the gas-phase reaction WF5(NHtBu) → WF5 + NHtBu was studied in ωB97M-V//PBE0-D3(BJ) (remark: not checked against measurements; unsure, as CCSD(T) disagrees), where its bond dissociation enthalpy (BDE) at 298 K equals 303.4 kJ mol⁻¹, its ΔGr at 298 K and 1 bar equals 241 kJ mol⁻¹, its ΔGr at 500 K and 1 bar equals 197 kJ mol⁻¹ and its ΔGr at 700 K and 1 bar equals 153 kJ mol⁻¹.
Within ωB97M-V//PBE0-D3(BJ), the gas-phase reaction HfF3(OH) → HfF3 + OH (remark: not checked against measurements) is found to have a bond dissociation enthalpy (BDE) at 298 K of 555.3 kJ mol⁻¹, a ΔGr at 298 K and 1 bar of 513 kJ mol⁻¹, a ΔGr at 500 K and 1 bar of 485 kJ mol⁻¹ and a ΔGr at 700 K and 1 bar of 458 kJ mol⁻¹.
Within ωB97M(2)//PBE0-D3(BJ), the gas-phase reaction ZnHI → ZnI + H is found to have a bond dissociation enthalpy (BDE) at 298 K of 323.2 kJ mol⁻¹.
Within CCSD(T)//PBE0-D3(BJ), the gas-phase reaction P(iPr)Cl2 → PCl2 + iPr is found to have a bond dissociation enthalpy (BDE) at 298 K of 280.6 kJ mol⁻¹.
Within ωB97M(2)//PBE0-D3(BJ), the gas-phase reaction BMe2(OH) → BMe(OH) + Me (remark: not checked against measurements) is found to have a bond dissociation enthalpy (BDE) at 298 K of 436.6 kJ mol⁻¹.
the gas-phase reaction B(NH2)(NMe2)2 → B(NH2)(NMe2) + NMe2 was studied in PBE0-D3(BJ) (remark: not checked against measurements), where its bond dissociation enthalpy (BDE) at 298 K equals 437.5 kJ mol⁻¹ and its reaction entropy at a temperature of 298 K and a pressure of 1 bar equals 205 J/(mol K).
the gas-phase reaction CoCp(C2H4)2 → CoCp(C2H4) + C2H4 was studied in PBE0-D3(BJ) (remark: this method missed its lab check), where its bond dissociation enthalpy (BDE) at 298 K equals 51.6 kJ mol⁻¹ and its reaction entropy at a temperature of 298 K and a pressure of 1 bar equals 184 J/(mol K).
Within ωB97M-V//PBE0-D3(BJ), the gas-phase reaction SnMe3(OSiH3) → SnMe2(OSiH3) + Me is found to have a bond dissociation enthalpy (BDE) at 298 K of 292.0 kJ mol⁻¹, a ΔGr at 298 K and 1 bar of 246 kJ mol⁻¹, a ΔGr at 500 K and 1 bar of 214 kJ mol⁻¹ and a ΔGr at 700 K and 1 bar of 182 kJ mol⁻¹.
Within ωB97M(2)//PBE0-D3(BJ), the gas-phase reaction GeH4 → GeH3 + H is found to have a bond dissociation enthalpy (BDE) at 298 K of 356.0 kJ mol⁻¹.
the gas-phase reaction AsMe2(nPr) → AsMe2 + nPr was studied in PBE0-D3(BJ), where its bond dissociation enthalpy (BDE) at 298 K equals 253.9 kJ mol⁻¹ and its reaction entropy at a temperature of 298 K and a pressure of 1 bar equals 188 J/(mol K).
the gas-phase reaction GeMe3I → GeMe3 + I was studied in PBE0-D3(BJ), where its bond dissociation enthalpy (BDE) at 298 K equals 305.9 kJ mol⁻¹ and its reaction entropy at a temperature of 298 K and a pressure of 1 bar equals 136 J/(mol K).
the gas-phase reaction PH2Et → PH2 + Et was studied in ωB97M-V//PBE0-D3(BJ), where its bond dissociation enthalpy (BDE) at 298 K equals 295.2 kJ mol⁻¹, its ΔGr at 298 K and 1 bar equals 242 kJ mol⁻¹, its ΔGr at 500 K and 1 bar equals 205 kJ mol⁻¹ and its ΔGr at 700 K and 1 bar equals 169 kJ mol⁻¹.
Within ωB97M-V//PBE0-D3(BJ), the gas-phase reaction SnH2(CO) → SnH2 + CO (remark: not checked against measurements) is found to have a bond dissociation enthalpy (BDE) at 298 K of 38.5 kJ mol⁻¹, a ΔGr at 298 K and 1 bar of 2 kJ mol⁻¹, a ΔGr at 500 K and 1 bar of -22 kJ mol⁻¹ and a ΔGr at 700 K and 1 bar of -46 kJ mol⁻¹.
the gas-phase reaction GeCl4(SMe2) → GeCl4 + Me2S was studied in CCSD(T)//PBE0-D3(BJ) (remark: not checked against measurements; a ligand is only loosely held), where its bond dissociation enthalpy (BDE) at 298 K equals 12.3 kJ mol⁻¹.
Within CCSD(T)//PBE0-D3(BJ), the gas-phase reaction GeMe2F2 → GeMe2F + F is found to have a bond dissociation enthalpy (BDE) at 298 K of 561.2 kJ mol⁻¹.
the gas-phase reaction ZrF3(OH) → ZrF2(OH) + F was studied in ωB97M-V//PBE0-D3(BJ) (remark: not checked against measurements), where its bond dissociation enthalpy (BDE) at 298 K equals 651.3 kJ mol⁻¹, its ΔGr at 298 K and 1 bar equals 609 kJ mol⁻¹, its ΔGr at 500 K and 1 bar equals 581 kJ mol⁻¹ and its ΔGr at 700 K and 1 bar equals 553 kJ mol⁻¹.
the gas-phase reaction BCl3(py) → BCl3 + pyridine (py: pyridine) was studied in PBE0-D3(BJ) (remark: this method missed its lab check), where its bond dissociation enthalpy (BDE) at 298 K equals 115.4 kJ mol⁻¹ and its reaction entropy at a temperature of 298 K and a pressure of 1 bar equals 166 J/(mol K).
the gas-phase reaction ScI → Sc + I was studied in ωB97M-V//PBE0-D3(BJ) (remark: not checked against measurements; spin-contaminated; a ground state's spin is unsure), where its bond dissociation enthalpy (BDE) at 298 K equals 277.6 kJ mol⁻¹, its ΔGr at 298 K and 1 bar equals 247 kJ mol⁻¹, its ΔGr at 500 K and 1 bar equals 227 kJ mol⁻¹ and its ΔGr at 700 K and 1 bar equals 206 kJ mol⁻¹.
the gas-phase reaction SiCl3Br → SiCl3 + Br was studied in CCSD(T)//PBE0-D3(BJ), where its bond dissociation enthalpy (BDE) at 298 K equals 381.8 kJ mol⁻¹.
Within CCSD(T)//PBE0-D3(BJ), the gas-phase reaction BCl3(NMe3) → BCl3 + NMe3 is found to have a bond dissociation enthalpy (BDE) at 298 K of 137.2 kJ mol⁻¹.
Within ωB97M-V//PBE0-D3(BJ), the gas-phase reaction MgCl(OSiMe3) → MgCl + OSiMe3 (remark: not checked against measurements) is found to have a bond dissociation enthalpy (BDE) at 298 K of 479.4 kJ mol⁻¹, a ΔGr at 298 K and 1 bar of 431 kJ mol⁻¹, a ΔGr at 500 K and 1 bar of 396 kJ mol⁻¹ and a ΔGr at 700 K and 1 bar of 361 kJ mol⁻¹.
Within PBE0-D3(BJ), the gas-phase reaction BF → B + F (remark: not checked against measurements) is found to have a bond dissociation enthalpy (BDE) at 298 K of 744.1 kJ mol⁻¹ and a reaction entropy at a temperature of 298 K and a pressure of 1 bar of 112 J/(mol K).
Within PBE0-D3(BJ), the gas-phase reaction Co(C2H4)(CO)2(NO) → Co(C2H4)(CO)(NO) + CO (remark: this method missed its lab check; the functionals disagree widely) is found to have a bond dissociation enthalpy (BDE) at 298 K of 101.1 kJ mol⁻¹ and a reaction entropy at a temperature of 298 K and a pressure of 1 bar of 151 J/(mol K).
the gas-phase reaction SnMe3(CF3) → SnMe2(CF3) + Me was studied in PBE0-D3(BJ), where its bond dissociation enthalpy (BDE) at 298 K equals 286.3 kJ mol⁻¹ and its reaction entropy at a temperature of 298 K and a pressure of 1 bar equals 165 J/(mol K).